Computed values

Q: What does r²SCAN give for Rh₃Cu₂ (R3̄m) (remark: the magnetic order is undecided)?
A: The net moment is 0.06 μB per atom.

Q: What does HSE06 give for K2SnTe3 (Cmce)?
A: The theoretical least direct gap is 1.64 eV and the theoretical band gap with spin-orbit coupling is 1.45 eV.

Task: estimate the r2SCAN+rVV10 result for the Ba₃Au₄Sb₄(311) surface (C2/m).
Answer: work function 3.63 eV

Q: What does a hydrogen-like model (on r2SCAN's band mass) give for the point defect Naᵢ in YTa₃N₆ (P2₁/m) (remark: a hydrogen-like estimate)?
A: The defect's donor level, below the conduction-band bottom is 0.00 eV and the defect's deepest level, from the nearer band edge is 0.00 eV.